Calculated properties

r2SCAN with spin–orbit coupling run on ordered Mg0.75Zn0.25O (Pmmm), hole transport finished: thermopower at 900 K for a doping level of 1e+18 cm⁻³ = 795 uV/K, thermopower at 900 K for a doping level of 1e+19 cm⁻³ = 597 uV/K, thermopower at 900 K for a doping level of 1e+20 cm⁻³ = 399 uV/K, thermopower at 900 K for a doping level of 1e+21 cm⁻³ = 210 uV/K
HSE06 with spin–orbit coupling run on Mg2TiTa2N6 (C2/m), hole transport finished: thermopower at 900 K for a doping level of 1e+18 cm⁻³ = 699 uV/K, thermopower at 900 K for a doping level of 1e+19 cm⁻³ = 501 uV/K, thermopower at 900 K for a doping level of 1e+20 cm⁻³ = 312 uV/K, thermopower at 900 K for a doping level of 1e+21 cm⁻³ = 153 uV/K
r2SCAN with spin–orbit coupling run on Cu2HgSiSe3S (Cm), electrons (remark: The undoped crystal's own electrons and holes change the coefficient by 10 μV/K or more up to 10¹⁸ per cm³ at 600 K and up to 10¹⁹ at 900 K, and the second set's often at heavier doping and lower temperature too. Those values hang on the gap, and on giving electrons and holes the same relaxation time. r2SCAN usually makes a gap too narrow. HSE06 gives these bands a gap of 1.05 eV) finished: thermopower at 900 K for a doping level of 1e+18 cm⁻³ = -162 uV/K, thermopower at 900 K for a doping level of 1e+19 cm⁻³ = -197 uV/K, thermopower at 900 K for a doping level of 1e+20 cm⁻³ = -143 uV/K
r2SCAN with spin–orbit coupling run on K2AuBi (Cmcm), hole transport (remark: The undoped crystal's own electrons and holes change the coefficient by 10 μV/K or more up to 10¹⁸ per cm³ at 900 K, and the second set's often at heavier doping and lower temperature too. Those values hang on the gap, and on giving electrons and holes the same relaxation time. r2SCAN usually makes a gap too narrow. HSE06 gives these bands a gap of 1.28 eV) finished: thermopower at 900 K for a doping level of 1e+18 cm⁻³ = 550 uV/K, thermopower at 900 K for a doping level of 1e+19 cm⁻³ = 564 uV/K, thermopower at 900 K for a doping level of 1e+20 cm⁻³ = 369 uV/K, thermopower at 900 K for a doping level of 1e+21 cm⁻³ = 175 uV/K
HSE06 with spin–orbit coupling run on ScRhSi2 (Pnma), hole transport finished: thermopower at 900 K for a doping level of 1e+18 cm⁻³ = 6 uV/K, thermopower at 900 K for a doping level of 1e+19 cm⁻³ = 6 uV/K, thermopower at 900 K for a doping level of 1e+20 cm⁻³ = 7 uV/K, thermopower at 900 K for a doping level of 1e+21 cm⁻³ = 11 uV/K
HSE06 with spin–orbit coupling run on cubic perovskite CsCdF3 (Pm-3m), conduction-band electrons finished: thermopower at 900 K for a doping level of 1e+18 cm⁻³ = -525 uV/K, thermopower at 900 K for a doping level of 1e+19 cm⁻³ = -329 uV/K, thermopower at 900 K for a doping level of 1e+20 cm⁻³ = -148 uV/K
HSE06 with spin–orbit coupling run on CuInMo2O8 (C2/c), hole transport finished: thermopower at 900 K for a doping level of 1e+18 cm⁻³ = 356 uV/K, thermopower at 900 K for a doping level of 1e+19 cm⁻³ = 569 uV/K, thermopower at 900 K for a doping level of 1e+20 cm⁻³ = 378 uV/K, thermopower at 900 K for a doping level of 1e+21 cm⁻³ = 181 uV/K
HSE06 with spin–orbit coupling run on CdInPS (R3m), conduction-band electrons finished: thermopower at 900 K for a doping level of 1e+18 cm⁻³ = -376 uV/K, thermopower at 900 K for a doping level of 1e+19 cm⁻³ = -191 uV/K, thermopower at 900 K for a doping level of 1e+20 cm⁻³ = -67 uV/K
HSE06 with spin–orbit coupling run on shannonite (Pb2O(CO3)), hole transport finished: thermopower at 900 K for a doping level of 1e+18 cm⁻³ = 767 uV/K, thermopower at 900 K for a doping level of 1e+19 cm⁻³ = 568 uV/K, thermopower at 900 K for a doping level of 1e+20 cm⁻³ = 370 uV/K, thermopower at 900 K for a doping level of 1e+21 cm⁻³ = 175 uV/K
r2SCAN with spin–orbit coupling run on CaVSbO6 (P-31c), electrons finished: thermopower at 900 K for a doping level of 1e+18 cm⁻³ = -724 uV/K, thermopower at 900 K for a doping level of 1e+19 cm⁻³ = -526 uV/K, thermopower at 900 K for a doping level of 1e+20 cm⁻³ = -329 uV/K, thermopower at 900 K for a doping level of 1e+21 cm⁻³ = -145 uV/K
r2SCAN with spin–orbit coupling run on B2 RhGa, conduction-band electrons (remark: The undoped crystal's own electrons and holes change the coefficient by 10 μV/K or more up to 10²¹ per cm³ at 300 K, up to 10²¹ at 600 K and up to 10²¹ at 900 K, and the second set's often at heavier doping and lower temperature too. Those values hang on the overlap, and on giving electrons and holes the same relaxation time. HSE06 gives these bands no gap) finished: thermopower at 900 K for a doping level of 1e+18 cm⁻³ = -14 uV/K, thermopower at 900 K for a doping level of 1e+19 cm⁻³ = -14 uV/K, thermopower at 900 K for a doping level of 1e+20 cm⁻³ = -14 uV/K, thermopower at 900 K for a doping level of 1e+21 cm⁻³ = -15 uV/K
r2SCAN with spin–orbit coupling run on Cu2HgGeTeSe3 (Cm), electrons (remark: The undoped crystal's own electrons and holes change the coefficient by 10 μV/K or more up to 10¹⁹ per cm³ at 300 K, up to 10¹⁹ at 600 K and up to 10²⁰ at 900 K, and the second set's often at heavier doping and lower temperature too. Those values hang on the overlap, and on giving electrons and holes the same relaxation time. r2SCAN can close a real gap. HSE06 gives these bands a gap of 0.38 eV) finished: thermopower at 900 K for a doping level of 1e+18 cm⁻³ = -55 uV/K, thermopower at 900 K for a doping level of 1e+19 cm⁻³ = -67 uV/K, thermopower at 900 K for a doping level of 1e+20 cm⁻³ = -110 uV/K
HSE06 with spin–orbit coupling run on Ba(N3)Cl (P21/m), conduction-band electrons finished: thermopower at 900 K for a doping level of 1e+18 cm⁻³ = -640 uV/K, thermopower at 900 K for a doping level of 1e+19 cm⁻³ = -442 uV/K, thermopower at 900 K for a doping level of 1e+20 cm⁻³ = -248 uV/K, thermopower at 900 K for a doping level of 1e+21 cm⁻³ = -86 uV/K
HSE06 with spin–orbit coupling run on HfGeO4 (I41/amd), hole transport finished: thermopower at 900 K for a doping level of 1e+18 cm⁻³ = 861 uV/K, thermopower at 900 K for a doping level of 1e+19 cm⁻³ = 663 uV/K, thermopower at 900 K for a doping level of 1e+20 cm⁻³ = 464 uV/K, thermopower at 900 K for a doping level of 1e+21 cm⁻³ = 268 uV/K
r2SCAN with spin–orbit coupling run on CaAu2GeSe4 (I222), holes (remark: The undoped crystal's own electrons and holes change the coefficient by 10 μV/K or more up to 10¹⁸ per cm³ at 900 K, and the second set's often at heavier doping and lower temperature too. Those values hang on the gap, and on giving electrons and holes the same relaxation time. r2SCAN usually makes a gap too narrow. HSE06 gives these bands a gap of 1.52 eV) finished: thermopower at 900 K for a doping level of 1e+18 cm⁻³ = 581 uV/K, thermopower at 900 K for a doping level of 1e+19 cm⁻³ = 394 uV/K, thermopower at 900 K for a doping level of 1e+20 cm⁻³ = 203 uV/K, thermopower at 900 K for a doping level of 1e+21 cm⁻³ = 62 uV/K
r2SCAN with spin–orbit coupling run on WS2 (P-6m2), conduction-band electrons (remark: The undoped crystal's own electrons and holes change the coefficient by 10 μV/K or more up to 10¹⁸ per cm³ at 900 K, and the second set's often at heavier doping and lower temperature too. Those values hang on the gap, and on giving electrons and holes the same relaxation time. r2SCAN usually makes a gap too narrow. HSE06 gives these bands a gap of 1.59 eV) finished: thermopower at 900 K for a doping level of 1e+18 cm⁻³ = -733 uV/K, thermopower at 900 K for a doping level of 1e+19 cm⁻³ = -549 uV/K, thermopower at 900 K for a doping level of 1e+20 cm⁻³ = -353 uV/K, thermopower at 900 K for a doping level of 1e+21 cm⁻³ = -171 uV/K
HSE06 with spin–orbit coupling run on NbVO5 (Pnma), hole transport finished: thermopower at 900 K for a doping level of 1e+18 cm⁻³ = 787 uV/K, thermopower at 900 K for a doping level of 1e+19 cm⁻³ = 589 uV/K, thermopower at 900 K for a doping level of 1e+20 cm⁻³ = 391 uV/K, thermopower at 900 K for a doping level of 1e+21 cm⁻³ = 196 uV/K
HSE06 with spin–orbit coupling run on YPdAs (Pnma), hole transport finished: thermopower at 900 K for a doping level of 1e+18 cm⁻³ = -10 uV/K, thermopower at 900 K for a doping level of 1e+19 cm⁻³ = 0 uV/K, thermopower at 900 K for a doping level of 1e+20 cm⁻³ = 60 uV/K
HSE06 with spin–orbit coupling run on SrGaAlTe4 (P4/nbm), hole transport finished: thermopower at 900 K for a doping level of 1e+18 cm⁻³ = 652 uV/K, thermopower at 900 K for a doping level of 1e+19 cm⁻³ = 455 uV/K, thermopower at 900 K for a doping level of 1e+20 cm⁻³ = 264 uV/K, thermopower at 900 K for a doping level of 1e+21 cm⁻³ = 102 uV/K
r2SCAN+U with spin–orbit coupling run on La2CoAlO6 (R-3), hole transport finished: thermopower at 900 K for a doping level of 1e+18 cm⁻³ = 900 uV/K, thermopower at 900 K for a doping level of 1e+19 cm⁻³ = 702 uV/K, thermopower at 900 K for a doping level of 1e+20 cm⁻³ = 504 uV/K, thermopower at 900 K for a doping level of 1e+21 cm⁻³ = 306 uV/K
HSE06 with spin–orbit coupling run on Zr2Ni2AlSb (I-42d), hole transport finished: thermopower at 900 K for a doping level of 1e+18 cm⁻³ = -265 uV/K, thermopower at 900 K for a doping level of 1e+19 cm⁻³ = 114 uV/K, thermopower at 900 K for a doping level of 1e+20 cm⁻³ = 405 uV/K, thermopower at 900 K for a doping level of 1e+21 cm⁻³ = 220 uV/K
r2SCAN with spin–orbit coupling run on BaGaAlSe4 (P4/nbm), hole transport finished: thermopower at 900 K for a doping level of 1e+18 cm⁻³ = 709 uV/K, thermopower at 900 K for a doping level of 1e+19 cm⁻³ = 511 uV/K, thermopower at 900 K for a doping level of 1e+20 cm⁻³ = 315 uV/K, thermopower at 900 K for a doping level of 1e+21 cm⁻³ = 130 uV/K
HSE06 with spin–orbit coupling run on SrY2O4 (Cmcm), conduction-band electrons finished: thermopower at 900 K for a doping level of 1e+18 cm⁻³ = -602 uV/K, thermopower at 900 K for a doping level of 1e+19 cm⁻³ = -404 uV/K, thermopower at 900 K for a doping level of 1e+20 cm⁻³ = -214 uV/K, thermopower at 900 K for a doping level of 1e+21 cm⁻³ = -70 uV/K
HSE06 with spin–orbit coupling run on ordered W0.5Mo0.5Te2 (Cmm2), conduction-band electrons finished: thermopower at 900 K for a doping level of 1e+18 cm⁻³ = -660 uV/K, thermopower at 900 K for a doping level of 1e+19 cm⁻³ = -525 uV/K, thermopower at 900 K for a doping level of 1e+20 cm⁻³ = -331 uV/K, thermopower at 900 K for a doping level of 1e+21 cm⁻³ = -156 uV/K